Calculated properties

Pd2Au4InSn7 [P1] was studied in DFT (PBEsol), where its mean distance from In to its 5 nearest neighbours equals 2.830 Å.
A (11-20) thin film of LaIrAs2 (~10 Å thick, indexed on the ordered crystal's axes) was studied in HISS, where its density of states within about 0.2 eV of the Fermi level equals 0.248 states/eV per atom.